DFT results

formula, case, functional, remark, result
InGaZnO4 quenched into the amorphous state at 3 K ps⁻¹, "O atom (bonded to 1 Ga and 3 Zn; to 2 Ga and 2 Zn without the defect; 2.49 Å from the defect) at an O vacancy holding one H (charge -1; as H on metal; the missing O was bonded to 2 Ga and 2 Zn; nearest metals Zn at 1.3 Å, Zn at 1.6 Å, Ga at 2.3 Å, In at 2.8 Å and Ga at 3.2 Å)", r2SCAN meta-GGA, "not checked against measurements; a learned potential made the glass; it may ionize in a larger cell; metals trap two of the electrons, and in HSE06 such forms are almost never as stable as charge +1; without the cell's charged background, about 0.2 eV higher per unit of positive charge; with the core hole its sign may differ", O 1s XPS binding energy shift (initial-state approximation) referenced to the mean of all O sites in the defect-free film -0.19 eV; defect-induced initial-state shift in the O 1s binding energy of the same atom -0.34 eV
reaction cyclo[CH2CH2CH2CHCHCH]* → chd* + H* on Si-terminated C54-TiSi2(111), "chd: 1,3-cyclohexadiene", harmonic transition-state theory on optB88-vdW//rev-vdW-DF2, the same calculation in rev-vdW-DF2 missed its lab check on barriers, "log10 of the forward rate constant in s⁻¹ at 200 °C 4.6; log10 of the forward rate constant in s⁻¹ at 300 °C 6.2; log10 of the forward rate constant in s⁻¹ at 400 °C 7.2; common logarithm of the rate constant of the back reaction in s⁻¹ per site, at 300 °C and unit coverages 9.3"
"grain-boundary Ag in fcc Cu (Σ7 twist, (111) plane)", one solute atom per 1.16 nm², r2SCAN meta-GGA, only its sign was checked against measurements, "change in ideal work of separation per segregant atom, Rice-Wang thermodynamic model, segregant at its most favourable site on either fracture surface (negative if embrittling) -0.42 eV; solute-induced change in work of separation, with the solute at its most stable site on either fracture surface -0.06 J/m²"
OH on Ir(111) with one fcc-hollow O per four surface Ir atoms in a (2×2) arrangement, "coverage 0.98 per nm², intact", vdW-DF2, -, d_min(O_ads-Ir_surf) 2.01 Å